{"compound": "ordered In0.5Al0.5Sb", "space_group": "R3m", "system": "biaxially strained by -1% in the (0001) plane", "method": "PET-OMAD-S (machine-learned potential)", "minimum optical phonon frequency ω_min at the Γ point (imaginary modes negative) [cm-1]": 40.73}
{"compound": "ordered SnSe0.5Te0.5", "system": "2D form", "method": "MS2", "IP [eV]": 4.13}
{"compound": "ZrSnPtSe6", "space_group": "P3m1", "system": "+1% biaxial strain in the (0001) plane", "method": "DFT-LDA", "calculated energy gap [eV]": 0.00}
{"compound": "Ta5WMo6", "space_group": "Immm", "method": "r2SCAN meta-GGA", "DOS near E_F (about ±0.4 eV) [states/eV per atom]": 0.601, "G_Hill [GPa]": 97.95, "isotropic Young's modulus in the Voigt–Reuss–Hill (VRH) scheme [GPa]": 260.0, "Voigt-Reuss-Hill Poisson ratio ν_VRH": 0.327, "longitudinal sound velocity v_l (polycrystalline) [km s⁻¹]": 5.222, "transverse wave speed c_T in a polycrystalline solid [km s⁻¹]": 2.647}
{"compound": "NiCu2", "space_group": "P-3m1", "method": "DFT (PBEsol)", "E_f [eV atom⁻¹]": 0.00}
{"compound": "GePb8C3", "space_group": "P3m1", "system": "biaxially strained by -0.5% in the (0001) plane", "method": "r2SCAN+rVV10", "lattice parameter along the a axis [Å]": 3.603, "lattice parameter c [Å]": 27.57, "crystallographic density D_x [g/cm3]": 9.462, "mean nearest-neighbour distance [Å]": 2.441, "shortest C–X distance (X in the first shell) [Å]": 1.849, "longest C–neighbour distance in the first coordination sphere [Å]": 2.288}
{"compound": "AlBi2Se4", "space_group": "R-3m", "method": "r2SCAN+rVV10", "V/N [Å³ per atom]": 25.1}
{"compound": "PtAs", "space_group": "P6_3/mmc", "method": "HISS+SOC", "V/N [Å³ per atom]": 17.2}